Computed values

calcium ruthenium hydride Ca2RuH6 in #225
functional: r2SCAN
lattice thermal conductivity along a at 300 K by the Boltzmann equation in r2SCAN: 17.33 W/(m K)
lattice thermal conductivity along b at 300 K by the Boltzmann equation in r2SCAN: 17.33 W/(m K)
lattice thermal conductivity along c at 300 K by the Boltzmann equation in r2SCAN: 17.33 W/(m K)
free path beyond which half of the heat is carried at 300 K by the Boltzmann equation in r2SCAN: 45.3 nm
mean lattice thermal conductivity with one isotope of each element at 300 K by the Boltzmann equation in r2SCAN: 19.21 W/(m K)
share of the heat-carrying phonons' scattering that is by four-phonon collisions at 300 K by the Boltzmann equation in r2SCAN: 16.6 %

zinc beryllium telluride ZnBe3Te4 in #215
functional: r2SCAN
lattice thermal conductivity along a at 300 K by the Boltzmann equation in r2SCAN: 24.44 W/(m K)
lattice thermal conductivity along b at 300 K by the Boltzmann equation in r2SCAN: 24.44 W/(m K)
lattice thermal conductivity along c at 300 K by the Boltzmann equation in r2SCAN: 24.44 W/(m K)
free path beyond which half of the heat is carried at 300 K by the Boltzmann equation in r2SCAN: 141.6 nm
mean lattice thermal conductivity with one isotope of each element at 300 K by the Boltzmann equation in r2SCAN: 27.62 W/(m K)
share of the heat-carrying phonons' scattering that is by four-phonon collisions at 300 K by the Boltzmann equation in r2SCAN: 7.5 %

Sr2TmTaO6 in P21/c
functional: r2SCAN
lattice thermal conductivity along a at 300 K by the Boltzmann equation in r2SCAN: 3.37 W/(m K)
lattice thermal conductivity along b at 300 K by the Boltzmann equation in r2SCAN: 3.36 W/(m K)
lattice thermal conductivity along c at 300 K by the Boltzmann equation in r2SCAN: 3.45 W/(m K)
free path beyond which half of the heat is carried at 300 K by the Boltzmann equation in r2SCAN: 18.9 nm
mean lattice thermal conductivity with one isotope of each element at 300 K by the Boltzmann equation in r2SCAN: 3.43 W/(m K)
share of the heat-carrying phonons' scattering that is by four-phonon collisions at 300 K by the Boltzmann equation in r2SCAN: 10.5 %

ordered CdTe0.75S0.25 in #25
functional: r²SCAN+rVV10
lattice thermal conductivity along a at 300 K by the Boltzmann equation in r2SCAN: 3.64 W/(m K)
lattice thermal conductivity along b at 300 K by the Boltzmann equation in r2SCAN: 3.05 W/(m K)
lattice thermal conductivity along c at 300 K by the Boltzmann equation in r2SCAN: 3.03 W/(m K)
free path beyond which half of the heat is carried at 300 K by the Boltzmann equation in r2SCAN: 131.7 nm
mean lattice thermal conductivity with one isotope of each element at 300 K by the Boltzmann equation in r2SCAN: 3.27 W/(m K)
share of the heat-carrying phonons' scattering that is by four-phonon collisions at 300 K by the Boltzmann equation in r2SCAN: 28.2 %

strontium cadmium gallium oxide SrCdGa4O8 in #44
functional: r2SCAN
lattice thermal conductivity along a at 300 K by the Boltzmann equation in r2SCAN: 1.48 W/(m K)
lattice thermal conductivity along b at 300 K by the Boltzmann equation in r2SCAN: 1.46 W/(m K)
lattice thermal conductivity along c at 300 K by the Boltzmann equation in r2SCAN: 1.24 W/(m K)
free path beyond which half of the heat is carried at 300 K by the Boltzmann equation in r2SCAN: 3.0 nm
mean lattice thermal conductivity with one isotope of each element at 300 K by the Boltzmann equation in r2SCAN: 1.39 W/(m K)
share of the heat-carrying phonons' scattering that is by four-phonon collisions at 300 K by the Boltzmann equation in r2SCAN: 20.1 %

scandium indium oxide Sc4In2O9 in #165
functional: r2SCAN
lattice thermal conductivity along a at 300 K by the Boltzmann equation in r2SCAN: 9.49 W/(m K)
lattice thermal conductivity along b at 300 K by the Boltzmann equation in r2SCAN: 9.49 W/(m K)
lattice thermal conductivity along c at 300 K by the Boltzmann equation in r2SCAN: 9.99 W/(m K)
free path beyond which half of the heat is carried at 300 K by the Boltzmann equation in r2SCAN: 93.9 nm
mean lattice thermal conductivity with one isotope of each element at 300 K by the Boltzmann equation in r2SCAN: 9.70 W/(m K)
share of the heat-carrying phonons' scattering that is by four-phonon collisions at 300 K by the Boltzmann equation in r2SCAN: 3.5 %

ordered Cd0.75Zn0.25Se in #215
functional: r2SCAN
lattice thermal conductivity along a at 300 K by the Boltzmann equation in r2SCAN: 5.75 W/(m K)
lattice thermal conductivity along b at 300 K by the Boltzmann equation in r2SCAN: 5.75 W/(m K)
lattice thermal conductivity along c at 300 K by the Boltzmann equation in r2SCAN: 5.75 W/(m K)
free path beyond which half of the heat is carried at 300 K by the Boltzmann equation in r2SCAN: 136.4 nm
mean lattice thermal conductivity with one isotope of each element at 300 K by the Boltzmann equation in r2SCAN: 5.84 W/(m K)
share of the heat-carrying phonons' scattering that is by four-phonon collisions at 300 K by the Boltzmann equation in r2SCAN: 24.2 %

Gd4AsSe3 in #139
functional: r2SCAN
remark: without scattering by electrons or spins; metallic, and in good metals electrons carry most of the heat; the lattice part leaves out scattering by electrons, so may be too high
lattice thermal conductivity along a at 300 K by the Boltzmann equation in r2SCAN: 31.46 W/(m K)
lattice thermal conductivity along b at 300 K by the Boltzmann equation in r2SCAN: 31.46 W/(m K)
lattice thermal conductivity along c at 300 K by the Boltzmann equation in r2SCAN: 25.21 W/(m K)
mean lattice thermal conductivity with one isotope of each element at 300 K by the Boltzmann equation in r2SCAN: 30.42 W/(m K)
lattice thermal conductivity in its best direction at 300 K by the Boltzmann equation in r2SCAN: 31.46 W/(m K)

CsGaS2-mC16
functional: r2SCAN
lattice thermal conductivity along a at 300 K by the Boltzmann equation in r2SCAN: 0.94 W/(m K)
lattice thermal conductivity along b at 300 K by the Boltzmann equation in r2SCAN: 0.46 W/(m K)
lattice thermal conductivity along c at 300 K by the Boltzmann equation in r2SCAN: 3.55 W/(m K)
free path beyond which half of the heat is carried at 300 K by the Boltzmann equation in r2SCAN: 8.7 nm
mean lattice thermal conductivity with one isotope of each element at 300 K by the Boltzmann equation in r2SCAN: 1.55 W/(m K)
share of the heat-carrying phonons' scattering that is by four-phonon collisions at 300 K by the Boltzmann equation in r2SCAN: 21.8 %

SiTeS in #14
functional: r²SCAN+D4
lattice thermal conductivity along a at 300 K by the Boltzmann equation in r2SCAN: 1.28 W/(m K)
lattice thermal conductivity along b at 300 K by the Boltzmann equation in r2SCAN: 3.37 W/(m K)
lattice thermal conductivity along c at 300 K by the Boltzmann equation in r2SCAN: 5.17 W/(m K)
share of the heat-carrying phonons' scattering that is by four-phonon collisions at 300 K by the Boltzmann equation in r2SCAN: 11.0 %
free path beyond which half of the heat is carried at 300 K by the Boltzmann equation in r2SCAN: 40.9 nm
mean lattice thermal conductivity with one isotope of each element at 300 K by the Boltzmann equation in r2SCAN: 3.35 W/(m K)

beryllium rhodium oxide BeRh2O4 in #62
functional: r2SCAN
lattice thermal conductivity along a at 300 K by the Boltzmann equation in r2SCAN: 62.84 W/(m K)
lattice thermal conductivity along b at 300 K by the Boltzmann equation in r2SCAN: 74.92 W/(m K)
lattice thermal conductivity along c at 300 K by the Boltzmann equation in r2SCAN: 65.46 W/(m K)
free path beyond which half of the heat is carried at 300 K by the Boltzmann equation in r2SCAN: 214.2 nm
mean lattice thermal conductivity with one isotope of each element at 300 K by the Boltzmann equation in r2SCAN: 68.06 W/(m K)
share of the heat-carrying phonons' scattering that is by four-phonon collisions at 300 K by the Boltzmann equation in r2SCAN: 2.0 %

scandium tin telluride Sc2SnTe4 in #12
functional: r2SCAN
lattice thermal conductivity along a at 300 K by the Boltzmann equation in r2SCAN: 0.85 W/(m K)
lattice thermal conductivity along b at 300 K by the Boltzmann equation in r2SCAN: 1.40 W/(m K)
lattice thermal conductivity along c at 300 K by the Boltzmann equation in r2SCAN: 1.03 W/(m K)
free path beyond which half of the heat is carried at 300 K by the Boltzmann equation in r2SCAN: 13.6 nm
mean lattice thermal conductivity with one isotope of each element at 300 K by the Boltzmann equation in r2SCAN: 1.10 W/(m K)
share of the heat-carrying phonons' scattering that is by four-phonon collisions at 300 K by the Boltzmann equation in r2SCAN: 10.7 %

copper indium gallium sulfide Cu2InGaS4 in #82
functional: r2SCAN
lattice thermal conductivity along a at 300 K by the Boltzmann equation in r2SCAN: 8.14 W/(m K)
lattice thermal conductivity along b at 300 K by the Boltzmann equation in r2SCAN: 8.14 W/(m K)
lattice thermal conductivity along c at 300 K by the Boltzmann equation in r2SCAN: 7.99 W/(m K)
free path beyond which half of the heat is carried at 300 K by the Boltzmann equation in r2SCAN: 178.9 nm
mean lattice thermal conductivity with one isotope of each element at 300 K by the Boltzmann equation in r2SCAN: 8.13 W/(m K)
share of the heat-carrying phonons' scattering that is by four-phonon collisions at 300 K by the Boltzmann equation in r2SCAN: 15.3 %

lutetium iron scandium oxide LuFe2ScO6 in #143
functional: r2SCAN
remark: without scattering by spins
lattice thermal conductivity along a at 300 K by the Boltzmann equation in r2SCAN: 6.72 W/(m K)
lattice thermal conductivity along b at 300 K by the Boltzmann equation in r2SCAN: 6.72 W/(m K)
lattice thermal conductivity along c at 300 K by the Boltzmann equation in r2SCAN: 6.92 W/(m K)
mean lattice thermal conductivity with one isotope of each element at 300 K by the Boltzmann equation in r2SCAN: 6.80 W/(m K)
lattice thermal conductivity in its best direction at 300 K by the Boltzmann equation in r2SCAN: 6.92 W/(m K)

erbium gallium selenide Er2GaSe in #63
functional: r²SCAN+rVV10
remark: without scattering by electrons; metallic, and in good metals electrons carry most of the heat; the lattice part leaves out scattering by electrons, so may be too high
lattice thermal conductivity along a at 300 K by the Boltzmann equation in r2SCAN: 10.08 W/(m K)
lattice thermal conductivity along b at 300 K by the Boltzmann equation in r2SCAN: 6.14 W/(m K)
lattice thermal conductivity along c at 300 K by the Boltzmann equation in r2SCAN: 10.32 W/(m K)
mean lattice thermal conductivity with one isotope of each element at 300 K by the Boltzmann equation in r2SCAN: 8.97 W/(m K)
lattice thermal conductivity in its best direction at 300 K by the Boltzmann equation in r2SCAN: 10.32 W/(m K)

copper indium aluminum telluride Cu2InAlTe4 in #82
functional: r²SCAN+rVV10
lattice thermal conductivity along a at 300 K by the Boltzmann equation in r2SCAN: 8.50 W/(m K)
lattice thermal conductivity along b at 300 K by the Boltzmann equation in r2SCAN: 8.50 W/(m K)
lattice thermal conductivity along c at 300 K by the Boltzmann equation in r2SCAN: 7.85 W/(m K)
free path beyond which half of the heat is carried at 300 K by the Boltzmann equation in r2SCAN: 185.8 nm
mean lattice thermal conductivity with one isotope of each element at 300 K by the Boltzmann equation in r2SCAN: 8.40 W/(m K)
share of the heat-carrying phonons' scattering that is by four-phonon collisions at 300 K by the Boltzmann equation in r2SCAN: 16.7 %

zinc-blende aluminum arsenide
functional: r2SCAN
lattice thermal conductivity along a at 300 K by the Boltzmann equation in r2SCAN: 101.82 W/(m K)
lattice thermal conductivity along b at 300 K by the Boltzmann equation in r2SCAN: 101.82 W/(m K)
lattice thermal conductivity along c at 300 K by the Boltzmann equation in r2SCAN: 101.82 W/(m K)
free path beyond which half of the heat is carried at 300 K by the Boltzmann equation in r2SCAN: 414.3 nm
mean lattice thermal conductivity with one isotope of each element at 300 K by the Boltzmann equation in r2SCAN: 101.82 W/(m K)
share of the heat-carrying phonons' scattering that is by four-phonon collisions at 300 K by the Boltzmann equation in r2SCAN: 18.0 %
experimental value: thermal conductivity 0.91 W/(cm K), or 91 W/(m K) (zincblende, 300 K), thermal conductivity 84 W/(m K) (sphalerite, 300 K)

BaCu2SnS4 (CBTS) in #152
functional: r2SCAN
lattice thermal conductivity along a at 300 K by the Boltzmann equation in r2SCAN: 1.90 W/(m K)
lattice thermal conductivity along b at 300 K by the Boltzmann equation in r2SCAN: 1.90 W/(m K)
lattice thermal conductivity along c at 300 K by the Boltzmann equation in r2SCAN: 1.82 W/(m K)
free path beyond which half of the heat is carried at 300 K by the Boltzmann equation in r2SCAN: 69.6 nm
mean lattice thermal conductivity with one isotope of each element at 300 K by the Boltzmann equation in r2SCAN: 1.87 W/(m K)
share of the heat-carrying phonons' scattering that is by four-phonon collisions at 300 K by the Boltzmann equation in r2SCAN: 8.3 %

Ga4GeSb2Se in I-42m
functional: r²SCAN+rVV10
lattice thermal conductivity along a at 300 K by the Boltzmann equation in r2SCAN: 10.22 W/(m K)
lattice thermal conductivity along b at 300 K by the Boltzmann equation in r2SCAN: 10.22 W/(m K)
lattice thermal conductivity along c at 300 K by the Boltzmann equation in r2SCAN: 9.35 W/(m K)
free path beyond which half of the heat is carried at 300 K by the Boltzmann equation in r2SCAN: 100.2 nm
mean lattice thermal conductivity with one isotope of each element at 300 K by the Boltzmann equation in r2SCAN: 10.11 W/(m K)
share of the heat-carrying phonons' scattering that is by four-phonon collisions at 300 K by the Boltzmann equation in r2SCAN: 11.0 %

ordered Cd0.75Zn0.25S in #215
functional: r2SCAN
lattice thermal conductivity along a at 300 K by the Boltzmann equation in r2SCAN: 10.59 W/(m K)
lattice thermal conductivity along b at 300 K by the Boltzmann equation in r2SCAN: 10.59 W/(m K)
lattice thermal conductivity along c at 300 K by the Boltzmann equation in r2SCAN: 10.59 W/(m K)
free path beyond which half of the heat is carried at 300 K by the Boltzmann equation in r2SCAN: 140.3 nm
mean lattice thermal conductivity with one isotope of each element at 300 K by the Boltzmann equation in r2SCAN: 11.10 W/(m K)
share of the heat-carrying phonons' scattering that is by four-phonon collisions at 300 K by the Boltzmann equation in r2SCAN: 27.8 %

calcium bismuth oxide Ca4Bi2O9 in #165
functional: r²SCAN+rVV10
lattice thermal conductivity along a at 300 K by the Boltzmann equation in r2SCAN: 6.45 W/(m K)
lattice thermal conductivity along b at 300 K by the Boltzmann equation in r2SCAN: 6.45 W/(m K)
lattice thermal conductivity along c at 300 K by the Boltzmann equation in r2SCAN: 5.63 W/(m K)
free path beyond which half of the heat is carried at 300 K by the Boltzmann equation in r2SCAN: 68.4 nm
mean lattice thermal conductivity with one isotope of each element at 300 K by the Boltzmann equation in r2SCAN: 6.22 W/(m K)
share of the heat-carrying phonons' scattering that is by four-phonon collisions at 300 K by the Boltzmann equation in r2SCAN: 3.2 %

HgGa4As4Se in #160
functional: r2SCAN
lattice thermal conductivity along a at 300 K by the Boltzmann equation in r2SCAN: 5.64 W/(m K)
lattice thermal conductivity along b at 300 K by the Boltzmann equation in r2SCAN: 5.64 W/(m K)
lattice thermal conductivity along c at 300 K by the Boltzmann equation in r2SCAN: 1.02 W/(m K)
free path beyond which half of the heat is carried at 300 K by the Boltzmann equation in r2SCAN: 20.3 nm
mean lattice thermal conductivity with one isotope of each element at 300 K by the Boltzmann equation in r2SCAN: 4.16 W/(m K)
share of the heat-carrying phonons' scattering that is by four-phonon collisions at 300 K by the Boltzmann equation in r2SCAN: 19.8 %

SnSbTe3 in P21/m
functional: r²SCAN+rVV10
remark: without scattering by electrons; metallic, and in good metals electrons carry most of the heat; the lattice part leaves out scattering by electrons, so may be too high
lattice thermal conductivity along a at 300 K by the Boltzmann equation in r2SCAN: 2.07 W/(m K)
lattice thermal conductivity along b at 300 K by the Boltzmann equation in r2SCAN: 2.23 W/(m K)
lattice thermal conductivity along c at 300 K by the Boltzmann equation in r2SCAN: 0.61 W/(m K)
mean lattice thermal conductivity with one isotope of each element at 300 K by the Boltzmann equation in r2SCAN: 1.65 W/(m K)
lattice thermal conductivity in its best direction at 300 K by the Boltzmann equation in r2SCAN: 2.23 W/(m K)

lithium beryllium arsenide LiBeAs in #129
functional: r2SCAN
lattice thermal conductivity along a at 300 K by the Boltzmann equation in r2SCAN: 9.98 W/(m K)
lattice thermal conductivity along b at 300 K by the Boltzmann equation in r2SCAN: 9.98 W/(m K)
lattice thermal conductivity along c at 300 K by the Boltzmann equation in r2SCAN: 4.65 W/(m K)
free path beyond which half of the heat is carried at 300 K by the Boltzmann equation in r2SCAN: 17.9 nm
mean lattice thermal conductivity with one isotope of each element at 300 K by the Boltzmann equation in r2SCAN: 8.23 W/(m K)
share of the heat-carrying phonons' scattering that is by four-phonon collisions at 300 K by the Boltzmann equation in r2SCAN: 9.4 %